C6H8BKN4 (#36) / r²SCAN+rVV10 / average Bader volume of K: 19.6 Å3 / average Bader volume of B: 2.4 Å3 / average Bader volume of C: 11.6 Å3 / average Bader volume of N: 12.9 Å3 / average Bader volume of H: 7.7 Å3
K3Au3Sb2 (#166) / r²SCAN+rVV10 / average Bader volume of K: 22.1 Å3 / average Bader volume of Au: 28.9 Å3 / average Bader volume of Sb: 41.3 Å3
Y12Co5Ga (#71) / r2SCAN / average Bader volume of Y: 20.5 Å3 / average Bader volume of Co: 28.0 Å3 / average Bader volume of Ga: 42.2 Å3
Sc2CoCuGa4 (Amm2) / r2SCAN / average Bader volume of Sc: 11.3 Å3 / average Bader volume of Co: 15.8 Å3 / average Bader volume of Cu: 15.8 Å3 / average Bader volume of Ga: 17.4 Å3
CsVPS5 (#2) / r²SCAN+rVV10 / average Bader volume of Cs: 35.5 Å3 / average Bader volume of V: 9.2 Å3 / average Bader volume of P: 9.8 Å3 / average Bader volume of S: 30.2 Å3
Ba2V3HP6O22 (#2) / r²SCAN+U / average Bader volume of Ba: 25.3 Å3 / average Bader volume of V: 7.9 Å3 / average Bader volume of H: 1.0 Å3 / average Bader volume of P: 2.8 Å3 / average Bader volume of O: 15.5 Å3
SrMgPdAg (#160) / r2SCAN / average Bader volume of Sr: 21.6 Å3 / average Bader volume of Mg: 8.8 Å3 / average Bader volume of Pd: 35.4 Å3 / average Bader volume of Ag: 32.7 Å3
Sc2FePtC (#123) / r2SCAN / average Bader volume of Sc: 10.1 Å3 / average Bader volume of Fe: 13.6 Å3 / average Bader volume of Pt: 28.7 Å3 / average Bader volume of C: 12.7 Å3
Ti6CrRu5 (#71) / r2SCAN / average Bader volume of Ti: 9.4 Å3 / average Bader volume of Cr: 14.7 Å3 / average Bader volume of Ru: 20.3 Å3
Cs2KGdI6 (Fm-3m) / r²SCAN+rVV10 / average Bader volume of Cs: 47.9 Å3 / average Bader volume of K: 19.8 Å3 / average Bader volume of Gd: 17.8 Å3 / average Bader volume of I: 58.7 Å3
Fr2TlInF6 (#225) / r2SCAN / average Bader volume of Fr: 39.8 Å3 / average Bader volume of Tl: 27.1 Å3 / average Bader volume of In: 11.1 Å3 / average Bader volume of F: 16.3 Å3
Y5ScZn6 (Cmmm) / r2SCAN / average Bader volume of Y: 17.4 Å3 / average Bader volume of Sc: 13.3 Å3 / average Bader volume of Zn: 27.2 Å3
Gd2Pt3InGa4 (#36) / r2SCAN / average Bader volume of Gd: 16.9 Å3 / average Bader volume of Pt: 24.4 Å3 / average Bader volume of In: 18.9 Å3 / average Bader volume of Ga: 15.4 Å3
PbEuBr4 (#166) / r²SCAN+rVV10 / average Bader volume of Pb: 25.5 Å3 / average Bader volume of Eu: 21.3 Å3 / average Bader volume of Br: 40.6 Å3
PtCu2Zn3 (P-3m1) / r2SCAN / average Bader volume of Pt: 19.6 Å3 / average Bader volume of Cu: 12.4 Å3 / average Bader volume of Zn: 11.4 Å3
GdSc(BO3)2 (#148) / r2SCAN / average Bader volume of Gd: 14.6 Å3 / average Bader volume of Sc: 8.4 Å3 / average Bader volume of B: 1.6 Å3 / average Bader volume of O: 14.2 Å3
Mg2NiWO6 (#146) / r²SCAN+U / average Bader volume of Mg: 4.7 Å3 / average Bader volume of Ni: 9.0 Å3 / average Bader volume of W: 8.5 Å3 / average Bader volume of O: 12.9 Å3
LaWN3 (R3c) / r2SCAN / average Bader volume of La: 17.8 Å3 / average Bader volume of W: 9.7 Å3 / average Bader volume of N: 12.5 Å3
ZnVAs2O7 (#14) / r²SCAN+U / average Bader volume of Zn: 10.3 Å3 / average Bader volume of V: 7.9 Å3 / average Bader volume of As: 11.3 Å3 / average Bader volume of O: 14.4 Å3
Sc5Ni4Pd (#123) / r2SCAN / average Bader volume of Sc: 10.9 Å3 / average Bader volume of Ni: 20.6 Å3 / average Bader volume of Pd: 23.8 Å3
La2Mg4RhAg (Amm2) / r2SCAN / average Bader volume of La: 27.4 Å3 / average Bader volume of Mg: 13.3 Å3 / average Bader volume of Rh: 44.6 Å3 / average Bader volume of Ag: 41.6 Å3
Y2Rh3IrSi4 (P-4m2) / r2SCAN / average Bader volume of Y: 14.6 Å3 / average Bader volume of Rh: 18.8 Å3 / average Bader volume of Ir: 22.3 Å3 / average Bader volume of Si: 13.7 Å3
LiTlTeSe3 (#63) / r²SCAN+rVV10 / average Bader volume of Li: 3.6 Å3 / average Bader volume of Tl: 29.8 Å3 / average Bader volume of Te: 22.8 Å3 / average Bader volume of Se: 31.2 Å3
Na3Ac2(BO3)3 (#38) / r2SCAN / average Bader volume of Na: 9.2 Å3 / average Bader volume of Ac: 20.5 Å3 / average Bader volume of B: 1.7 Å3 / average Bader volume of O: 17.0 Å3